At the PBE level, Cd3Mn2Te5 (R-3m) (remark: not the ground state) shows an electronic density of states near the Fermi level (within about 0.2 eV) of 0.345 states/eV per atom, a spin polarization near the Fermi level of 35.80 % and a largest single-site spin moment (m_max) of 4.609 μ_B.
At the LDA level, Si2GeSn (#156) (under uniaxial strain of +0.5% in the [0001] direction) shows an electronic density of states near the Fermi level (within about 0.2 eV) of 0.107 states/eV per atom, an elastic strain energy of 0.249 meV atom⁻¹ and a stress along the uniaxial loading direction (positive for tension) of 0.712 GPa.
According to revPBE, Hf2ZrTiSi4 (#6) (biaxially strained by +1.6% in the (010) plane) has an electronic density of states near the Fermi level (within about 0.2 eV) of 0.287 states/eV per atom.
At the PBEsol level, Sr5In4Al (#123) shows an electronic density of states near the Fermi level (within about 0.2 eV) of 0.554 states/eV per atom, a Voigt–Reuss–Hill shear modulus of 20.01 GPa, a Hill-averaged Young's modulus of 49.89 GPa, an elastic stiffness coefficient c11 of 45.29 GPa, an elastic stiffness coefficient c12 of 27.82 GPa and an elastic stiffness coefficient c13 of 26.06 GPa.
At the WC level, CoNi3B2 (#42) shows an electronic density of states near the Fermi level (within about 0.2 eV) of 0.721 states/eV per atom, a spin polarization near the Fermi level of -14.91 % and a largest single-site spin moment (m_max) of 0.556 μ_B.
According to PBE, PtCoSi (#216) has an electronic density of states near the Fermi level (within about 0.2 eV) of 0.520 states/eV per atom, a ⟨v_F⟩ of 5.573 10⁵ m/s, a Voigt–Reuss–Hill shear modulus of 72.95 GPa, a Hill-averaged Young's modulus of 195.2 GPa, an elastic stiffness coefficient c11 of 344.8 GPa and an elastic stiffness coefficient c12 of 128.6 GPa.
At the LAK level, SrFe2As2 (Sr-122) (#139) (remark: doubtful) shows an electronic density of states near the Fermi level (within about 0.2 eV) of 0.581 states/eV per atom.
At the PBE level, BaSrRu2O6 (#44) (biaxially strained by +1% in the (001) plane) shows an electronic density of states near the Fermi level (within about 0.2 eV) of 0.383 states/eV per atom, a spin polarization near the Fermi level of -43.99 %, a largest single-site spin moment (m_max) of 1.336 μ_B, an elastic strain energy of 1.960 meV atom⁻¹ and a half-trace of the in-plane stress tensor (compression negative) of 2.654 GPa.
At the r2SCAN level, fcc ruthenium metal shows an electronic density of states near the Fermi level (within about 0.2 eV) of 1.043 states/eV per atom and a ⟨v_F⟩ of 7.067 10⁵ m/s.
At the LDA level, HfZrSe4 (#65) (keeping the HfTiSe4 lattice) shows an electronic density of states near the Fermi level (within about 0.2 eV) of 0.124 states/eV per atom.
At the PBE level, a two-dimensional crystal of ZrTe2 (zirconium ditelluride) shows an electronic density of states near the Fermi level (within about 0.2 eV) of 0.276 states/eV per atom.
According to PBE, CoRuAl2 (P4/mmm) has an electronic density of states near the Fermi level (within about 0.2 eV) of 0.595 states/eV per atom.
At the PBE level, CuCdC2O6 (R-3) shows an electronic density of states near the Fermi level (within about 0.2 eV) of 0.495 states/eV per atom, a spin polarization near the Fermi level of -99.88 % and a largest single-site spin moment (m_max) of 0.613 μ_B.
According to PBE, TiIrO4 (#65) (+1.5% axial strain along [001] at fixed cross-section) has an electronic density of states near the Fermi level (within about 0.2 eV) of 0.385 states/eV per atom.
According to WC, PdNi7 (C2/m) has an electronic density of states near the Fermi level (within about 0.2 eV) of 1.602 states/eV per atom, a spin polarization near the Fermi level of -78.77 % and a largest single-site spin moment (m_max) of 0.703 μ_B.
According to PBE, TaNbAsP (#44) (biaxially strained by -1% in the (001) plane) has an electronic density of states near the Fermi level (within about 0.2 eV) of 0.145 states/eV per atom, an elastic strain energy of 3.746 meV atom⁻¹ and a half-trace of the in-plane stress tensor (compression negative) of -3.520 GPa.